Computed values

Calculations on a (110)-oriented surface of InBi (indium bismuthide) in F-43m, No. 216 (4.8 Å film) with r2SCAN meta-GGA (remark: doubtful: it includes the strain energy of another functional's geometry) yield a surface energy per unit area of 0.28 J m⁻².
Calculations on KRbZrF6 in P-3m1, No. 164 with r2SCAN meta-GGA yield an average electron effective mass of 4.15 m0.
With PBE+D3(BJ), we obtain for an atomically thin sheet of BiAsSe2Te in R3m, No. 160 (1 layer) a hole effective mass (harmonic mean over directions) of 0.654 m0.
With PBE0@PBE, we obtain for Hf3SnGe2Si2O16 in C2, No. 5 a calculated band-gap energy of 5.70 eV.